Calculated properties

Compound; Case; Method; Remark; Result
clean Si(001)-2×1; reaction SnH4(g) → SnH3* + H* (dissociative adsorption) at the two atoms of one dimer (bare Si and bare Si), 2.36 nm² cell; HSE06-D3(BJ)//r²SCAN+rVV10; not checked against measurements; "E_ads before reaction (negative = bound) -0.81 eV; ΔE_rxn from the separated reactants to the product -2.69 eV"
amorphous SiO2 with 4.1 OH per nm²; reaction OH* + EtSH → SEt* + H2O (surface group's replacement), 1.45 nm² cell; ωB97M-V//r²SCAN+rVV10; "not checked against measurements; one patch of a glass that a learned potential made"; "E_ads before reaction (negative = bound) -0.74 eV; reaction energy with both reactants and products at infinite separation 0.68 eV; reaction energy ΔE, separated reactants → separated products, at the most favorable site found 0.37 eV; E_rxn with the gaseous product still adsorbed, relative to the separated reactants 0.28 eV; energy needed to release the adsorbed product into the gas phase 0.40 eV"